Within vdW-DF3-opt2, Sr₆ZrO₈ (strontium zirconium oxide) [Fm-3m] is found to have a bulk elastic modulus of 92 GPa.

Within PET-OMAD-S+D3(BJ) (machine-learned potential), HfTeS₄ [C2/m] is found to have a bulk elastic modulus of 42 GPa.